Computed values

Ba2OsH6 (Fm-3m), at 300 K; DFT (r2SCAN); third-order force as a percentage of the second-order force for classical thermal displacements: 20; percentage share of four-phonon interactions in the scattering of heat-conducting phonons: 10; Wigner coherence term as a percentage of total κ_L: 2
AlGaSe3TeZn (P1), absolute temperature 600 K; r2SCAN+rVV10; third-order force as a percentage of the second-order force for classical thermal displacements: 25; percentage share of four-phonon interactions in the scattering of heat-conducting phonons: 14; Wigner coherence term as a percentage of total κ_L: 2
orthorhombic GeS2 (Fdd2), absolute temperature 600 K; r2SCAN+rVV10; third-order force as a percentage of the second-order force for classical thermal displacements: 23; percentage share of four-phonon interactions in the scattering of heat-conducting phonons: 48; Wigner coherence term as a percentage of total κ_L: 47
anti-bixbyite Mg3N2, absolute temperature 600 K; DFT (r2SCAN); third-order force as a percentage of the second-order force for classical thermal displacements: 20; percentage share of four-phonon interactions in the scattering of heat-conducting phonons: 4; Wigner coherence term as a percentage of total κ_L: 19
SnVS3 (Pnma), at 300 K; r2SCAN+rVV10; third-order force as a percentage of the second-order force for classical thermal displacements: 21; percentage share of four-phonon interactions in the scattering of heat-conducting phonons: 16; Wigner coherence term as a percentage of total κ_L: 14
CuZnPtO4 (Imma), at 300 K; DFT (r2SCAN); third-order force as a percentage of the second-order force for classical thermal displacements: 15; percentage share of four-phonon interactions in the scattering of heat-conducting phonons: 5; Wigner coherence term as a percentage of total κ_L: 1
Ba2SrRuO6 (I4/m), at 300 K; DFT (r2SCAN); third-order force as a percentage of the second-order force for classical thermal displacements: 17; percentage share of four-phonon interactions in the scattering of heat-conducting phonons: 24; Wigner coherence term as a percentage of total κ_L: 26
vacancy-ordered double perovskite Cl6PdRb2 (Fm-3m), absolute temperature 300 K; r2SCAN+rVV10; third-order force as a percentage of the second-order force for classical thermal displacements: 20; percentage share of four-phonon interactions in the scattering of heat-conducting phonons: 25; Wigner coherence term as a percentage of total κ_L: 12
Cl3FeK (Pnma), absolute temperature 300 K; r2SCAN+U; third-order force as a percentage of the second-order force for classical thermal displacements: 25; percentage share of four-phonon interactions in the scattering of heat-conducting phonons: 11; Wigner coherence term as a percentage of total κ_L: 23
BaO3Sr2 (Immm), absolute temperature 300 K; DFT (r2SCAN); third-order force as a percentage of the second-order force for classical thermal displacements: 17; percentage share of four-phonon interactions in the scattering of heat-conducting phonons: 12; Wigner coherence term as a percentage of total κ_L: 7
AlCoFeO4 (P4122), absolute temperature 600 K; r2SCAN+U; third-order force as a percentage of the second-order force for classical thermal displacements: 20; percentage share of four-phonon interactions in the scattering of heat-conducting phonons: 6; Wigner coherence term as a percentage of total κ_L: 11
TaW3 (Fm-3m), absolute temperature 300 K; DFT (r2SCAN); third-order force as a percentage of the second-order force for classical thermal displacements: 7; percentage share of four-phonon interactions in the scattering of heat-conducting phonons: 10; Wigner coherence term as a percentage of total κ_L: 0.00
GeKS4Tb (P21), absolute temperature 300 K; r2SCAN+rVV10; third-order force as a percentage of the second-order force for classical thermal displacements: 18; percentage share of four-phonon interactions in the scattering of heat-conducting phonons: 11; Wigner coherence term as a percentage of total κ_L: 11
AgAuF6Ni (P-31c), absolute temperature 300 K; r2SCAN+U; third-order force as a percentage of the second-order force for classical thermal displacements: 24; percentage share of four-phonon interactions in the scattering of heat-conducting phonons: 11; Wigner coherence term as a percentage of total κ_L: 19
S3SbY (P21/m), absolute temperature 300 K; r2SCAN+rVV10; third-order force as a percentage of the second-order force for classical thermal displacements: 18; percentage share of four-phonon interactions in the scattering of heat-conducting phonons: 6; Wigner coherence term as a percentage of total κ_L: 5
Gd3NOSe2 (C2/m), absolute temperature 600 K; DFT (r2SCAN); third-order force as a percentage of the second-order force for classical thermal displacements: 21; percentage share of four-phonon interactions in the scattering of heat-conducting phonons: 18; Wigner coherence term as a percentage of total κ_L: 11
scheelite F4LiY, absolute temperature 600 K; DFT (r2SCAN); third-order force as a percentage of the second-order force for classical thermal displacements: 26; percentage share of four-phonon interactions in the scattering of heat-conducting phonons: 14; Wigner coherence term as a percentage of total κ_L: 23
aluminogermanate sodalite Al3Ge3INa4O12, absolute temperature 600 K; DFT (r2SCAN); third-order force as a percentage of the second-order force for classical thermal displacements: 23; percentage share of four-phonon interactions in the scattering of heat-conducting phonons: 28; Wigner coherence term as a percentage of total κ_L: 38
Tm2O2S (P-3m1), at 300 K; DFT (r2SCAN); third-order force as a percentage of the second-order force for classical thermal displacements: 14; percentage share of four-phonon interactions in the scattering of heat-conducting phonons: 4; Wigner coherence term as a percentage of total κ_L: 1
CuInSe2 (P3m1), at 300 K; r2SCAN+rVV10; third-order force as a percentage of the second-order force for classical thermal displacements: 24; percentage share of four-phonon interactions in the scattering of heat-conducting phonons: 23; Wigner coherence term as a percentage of total κ_L: 2
Al2CrInS6 (C2/c), absolute temperature 600 K; DFT (r2SCAN); third-order force as a percentage of the second-order force for classical thermal displacements: 25; percentage share of four-phonon interactions in the scattering of heat-conducting phonons: 15; Wigner coherence term as a percentage of total κ_L: 17
CaSc2Te4 (P2/m), absolute temperature 300 K; r2SCAN+rVV10; third-order force as a percentage of the second-order force for classical thermal displacements: 19; percentage share of four-phonon interactions in the scattering of heat-conducting phonons: 7; Wigner coherence term as a percentage of total κ_L: 3
Ge2MgMnO6 (C2/c), absolute temperature 600 K; r2SCAN+U; third-order force as a percentage of the second-order force for classical thermal displacements: 22; percentage share of four-phonon interactions in the scattering of heat-conducting phonons: 8; Wigner coherence term as a percentage of total κ_L: 16
BaBiNa (P-62m), absolute temperature 300 K; r2SCAN+rVV10; third-order force as a percentage of the second-order force for classical thermal displacements: 21; percentage share of four-phonon interactions in the scattering of heat-conducting phonons: 12; Wigner coherence term as a percentage of total κ_L: 3